First-principles data

crystal	symmetry	case	functional	remark	result
α-cristobalite SiO₂(101) with a single-silanol density of 4.9 × 10^14 cm⁻²	-	etch step (*O)2SiF2 + HF(g) → (*O)SiF3 + *OH (HF breaking the Si-O back bond, with a neighbouring group of the surface as the proton's relay; once the site has reacted with 1 HF), periodic surface cell, 1.63 nm² in area	rev-vdW-DF2//r2SCAN+rVV10	r2SCAN+rVV10 missed its lab check on barriers	activation energy from the adsorbed state 1.61 eV; ETS relative to the separated reactants 1.05 eV; reverse activation energy 1.48 eV
anatase-phase TiO₂/GeO₂ superlattice with (001) interfaces	-	2/2 cation-plane stacking, zero stress, P21/m symmetry	r2SCAN+rVV10	not checked against measurements	effective coordination number (ECoN) of Ti 5.9; maximum Ti displacement from the ideal position 0.04 Å; maximum O displacement from the ideal position 0.15 Å
transition state for the gas-phase ligand-exchange reaction TiF₄ + Si₂H₆ → TiHF₃ + SiH₃SiH₂F	-	via the spin-singlet route	ωB97X-D3(BJ)	-	unsigned imaginary frequency νi 267 cm⁻¹; Ti–Si distance for the extra bond between the two reactants 2.91 Å; Mayer bond order of the extra titanium–silicon bond connecting the two reactant fragments 0.25; Σq_Hirshfeld (atoms of reactant 1) -0.07 e
hydroxylated monoclinic HfO2(-111), with 2.3 terminal OH and 2.3 bridging OH per nm²	-	band of the bend of OH bonded to Hf (one mode per cell) at the reacting site after the step (O)2HfCl2* + H2O → (O)2HfCl(OH)* + HCl (earlier: HfCl4 binds at O-H and loses Cl as HCl, then the grafted group loses Cl as HCl to another O-H), 1.3 nm² cell	r2SCAN+rVV10	such values missed their lab check in r2SCAN+rVV10; the product may have lower forms	harm. freq. 691 cm⁻¹; ω_harm (D in place of H) 502 cm⁻¹
amorphous indium gallium zinc oxide with an atomic ratio of In:Ga:Zn = 3:1:2	-	O atom (neighbours Zn at 2.01 Å (which has 5 O), In at 2.06 Å (4 O), In at 2.10 Å (6 O); 2.47 Å from the defect) at an O vacancy holding one H (charge +1; as H on metal; the missing O was bonded to 3 In and 1 Zn; nearest metals Zn at 1.8 Å, In at 2.1 Å, In at 2.5 Å, In at 2.6 Å and Zn at 3.6 Å)	HSE06 on r2SCAN geometries	such values missed their lab check; a learned potential made the glass	¹⁷O C_Q 4.47 MHz; electric field gradient asymmetry parameter 0.47
α-Al2O3	R-3c	F on O's site next to N on O's site, charge 0, atom: F with 4 Al at 1.87 to 2.26 Å, part of the defect	HSE06 ΔSCF on r2SCAN geometries	such values missed their lab check, which had only other elements	F 1s core-level shift with respect to F_O in the +1 charge state -0.66 eV
bixbyite indium oxide	#206	nitrogen substitutional on oxygen (NO), charge +3, spin 1, about C1 symmetry, nucleus: In with 5 O at 2.09 to 2.19 Å, 3.43 Å from the atom with the most spin	r2SCAN on HSE06 geometries	-	CQ(¹¹⁵In) 292 MHz; atomic spin population (Voronoi partitioning) 0.006 electrons
4H-SiC(0001), with one OH on each top Si atom	-	surface O atom (bonded to Si; accepting an H bond from N, accepting 2 H bonds from O; level with the adsorbate-free surface's top heavy atom) beside reacted Zr(NMe2)4 (turned into C8H26N4Zr (with H2 from the slab, on O)), coverage 1.02 per nm²	r2SCAN+rVV10	an idealized termination; other products may be lower	bonded O–Si distance 1.60 Å; min. accepted H-bond length (H···A, donor O) 1.82 Å; r(H···A) as hydrogen-bond acceptor from N–H 1.65 Å
a-InGaZnO₄ (low density, 5.24 g/cc)	-	Zn atom (bonded to 3 O at 1.89 Å), defect-free, melt-quenched sample 4	HSE06 on r2SCAN geometries	such values missed their lab check; a learned potential made the glass	⁶⁷Zn NQCC (C_Q) 56.2 MHz
gaseous HfF4(NHMe2)⁻	-	doublet, anion of: (dimethylamine)tetrafluorohafnium	ωB97X-D3(BJ)	the ion is at best metastable	highest Hirshfeld-partitioned spin population at a single F center 0.03; Hirshfeld spin population on the dimethylamine ligand 0.14
hydroxylated monoclinic ZrO₂ (1̄11) surface with a bridging OH density of 4.5 nm⁻²	-	reaction O-H* + SiMe3(NMe2) → O-SiMe3* + HNMe2 (SiMe3(NMe2) = (dimethylamino)trimethylsilane), at a gas pressure of 10 Pa, in a 1.33 nm² simulation cell	transition-state theory on r2SCAN+rVV10	this method missed its lab check on sticking probabilities; includes a rearrangement of the surface	Arrhenius activation energy of the reaction from the adsorbed state at 250 °C 0.84 eV; log10 A (s⁻¹), reaction from the adsorbed state, 250 °C 12.2; log10 of the forward rate constant from the adsorbed state (s⁻¹) at 250 °C 4.1
BN(C(CH₃)(NCH₃))(CH₃) adsorbed on the Co(0001) surface	-	-	r2SCAN+rVV10//rev-vdW-DF2	the same calculation in rev-vdW-DF2 missed its lab check	formation energy relative to BH₃(g), NH₃(g), CH₄(g) and H₂(g) 2.13 eV
reaction TiCpCl3* → TiCl3* + (Cp)* on Si-terminated C54-TiSi2(111)	-	-	rev-vdW-DF2	this method puts whole depositions too far uphill; the surface itself rearranges	energy change of the surface reaction, each species adsorbed on its own 0.12 eV
dissociation of adsorbed Ru(CH₂CHCHCH₂) into Ru* and CH₂CHCHCH₂* on Ru(101̄5)	-	-	optB88-vdW//rev-vdW-DF2	this method puts whole depositions too far uphill	energy change of the surface reaction, each species adsorbed on its own -0.16 eV
second transition state in the aqueous oxidation of the Al-Sb bond of Al(OH)2(H2O)-SbH2 (a cluster model of AlSb) by H2O2	-	3 further explicit waters, etchant at 1 mol/L, multistep oxidation; at this point: 3 H transfers	B3LYP-D4/C-PCM	-	Al–Sb_LG distance (LG: leaving group) 2.719 Å; imag. freq. (abs. value) 681 cm⁻¹
substitutional nitrogen impurity (N_O) in amorphous In-Ga-Zn-O of composition In:Ga:Zn = 5:1:3	-	O position, pre-defect bond distances (Å): 1.92 (Ga), 2.14 (Zn), 2.26 (In), 2.28 (In), EC − EF = 0, ref. ½N₂ and ½O₂	DD-PBE0	a learned potential made the glass; not checked against measurements, and a related check on crystals missed; a single hole may be bound too weakly; one site in one model	formation energy of the defect in the 0 charge state 4.89 eV
removal of one hydrogen atom from an isolated H₃PO₃ molecule to leave HOPHO₂	-	parent molecule: phosphonic acid	PBE0-D3(BJ)//ωB97X-D3(BJ)	not checked against measurements	bond strength (BDE, 0 K) 4.65 eV
PdAl (210) surface	#198	outer planes as cut: AlPd/AlPd/Pd/Al at depths of 0.0/1.5/1.7/1.8 Å	optB88-vdW//rev-vdW-DF2	not checked against measurements	work function 4.5 eV
ZB gallium arsenide	-	vacancy on the gallium sublattice (VGa), charge -1, spin 1, about C3v symmetry, nucleus: As with 3 Ga at 2.43 Å, 3.63 Å from the atom with the most spin	PBEsol on HSE06 geometries	probably depends on the cell's size	atomic spin population (Voronoi partitioning) 0.025 electrons
aqueous conversion of [NbO(OH)(H2O)4]²⁺ (distorted octahedral, singlet) to [NbO(OH)(H2O)5]²⁺ (pentagonal bipyramidal, singlet)	-	balancing H2O in the liquid state	ωB97M-V/SMD//B3LYP-D4 with no outer waters	not checked against measurements	standard Gibbs free energy change at 25 °C 13.8 kJ/mol
Cl-loss channel forming YClBr⁻ in DEA to gaseous YCl₂Br	-	-	ωB97M-V//ωB97X-D3(BJ)	not checked against measurements	thermochemical threshold at 0 K 3.71 eV
NiAl	Pm-3m	in tension along [211], other stresses relaxed	r2SCAN	-	true stress in tension at 1% strain 2.10 GPa; true stress in tension at 2.5% strain 4.78 GPa; true stress in tension at 5% strain 8.47 GPa; true stress in tension at 7.5% strain 11.1 GPa; true stress in tension at 10% strain 12.9 GPa; true stress in tension at 12.5% strain 14.2 GPa
an intermediate of the gas-phase ligand exchange Rh(hfac)(CO)2 + AlH3 → RhH(CO)2 + AlH2(hfac)	-	singlet, with both the old and the new bonds; hfac: hexafluoroacetylacetonate	PW6B95-D3(BJ)//ωB97X-D3(BJ)	not checked against measurements	H_rel (298 K, separated reactants as zero) -131.6 kJ/mol
amorphous In-Zn mixed oxide with a molar In-to-Zn ratio of 1:1	-	In atom (neighbours O at 2.09, 2.11, 2.18 and 2.53 Å; nearest metal Zn at 3.16 Å; 2.14 Å from the defect) with the most spin in its sphere at an O vacancy (charge +1; the missing O was bonded to 3 In and 1 Zn; nearest metals In at 2.1 Å, In at 2.5 Å, Zn at 2.6 Å, In at 2.9 Å and Zn at 3.4 Å)	LAK on r2SCAN geometries	not checked against measurements; a learned potential made the glass; it may ionize in a larger cell; the isotropic part lacks core polarization; this form is never the stable one in HSE06	Fermi contact term for ¹¹⁵In 4239 MHz; weakest principal hyperfine coupling to the indium-115 nucleus 4156 MHz; principal ¹¹⁵In hyperfine coupling constant of intermediate magnitude 4162 MHz; ¹¹⁵In A-tensor principal value (largest by absolute value) 4399 MHz